First-principles data

Task: estimate the r²SCAN result for fcc Cu asymmetric Σ75 grain boundary (3 4̄ 0)/(2 1̄1 10) (52.2°) with interstitial N (site 1 of 90, sorted from most to least stable with an ML potential, 1.04 solute atoms nm⁻²) (remark: not checked against measurements).
Answer: ΔE_seg (reference: solute at its most stable site in bulk Cu, negative = favourable) -0.81 eV